DFT (PBEsol) gives Rb3TaCO8 in Cm a volume of 17 Å³ per atom.

DFT (LDA) predicts that orthorhombic F$_6$IrO$_2$P in Cmmm (remark: doubtful: it includes the strain energy of another functional's geometry) has an energy of formation of -1.6 eV per atom.

DFT (r2SCAN) gives orthorhombic Ag$_6$InMg$_5$ in Immm a calculated band gap of 0.0 eV.

DFT (PBEsol) predicts that tetragonal PtS$_4$Sn in P$\bar{4}$m2 (+2% uniaxial strain along [001]) has a calculated smallest direct gap of 1.561 eV.

DFT (r2SCAN) gives a nanosheet of Mo$_2$S$_2$SeTe a mean electron mass of 0.53 electron masses.

r²SCAN+D3(BJ) gives monoclinic C$_2$H$_{12}$F$_6$N$_2$Si in C2/c a lowest optical phonon at the zone centre (negative if imaginary) of -44.89 cm⁻¹.

DFT (r2SCAN) predicts that Pb4SbAsBr2 in I-4m2 has a volume of 33 Å³ per atom.

SCAN+rVV10 gives tetragonal AgCu$_2$Pt$_2$ in I4mm a density of states within about 0.2 eV of the Fermi level of 0.666 states/eV per atom.

DFT (r2SCAN) predicts that monoclinic CsI$_5$Mg$_2$ in C2 has a shear modulus (Hill average) of 3.18 GPa, a Young's modulus (Hill average) of 8.27 GPa, a Poisson's ratio (Hill average) of 0.301, a longitudinal speed of sound in a polycrystal of 1.737 km/s and a transverse speed of sound in a polycrystal of 0.927 km/s.

vdW-DF predicts that tetragonal Fe$_3$N$_2$ in I4/mmm (spins alternating (100) planes) (remark: doubtful: it includes the strain energy of another functional's geometry) has an energy relative to the ferromagnetic start of 9.31 meV per Fe atom.

hybrid DFT (HSE06) predicts that monoclinic Al$_3$S$_4$ in C2/m has a calculated band gap of 0.0 eV.

MS1 predicts that CrGe2F6 in P-1 has a largest spin moment on one atom of 3.734 μB.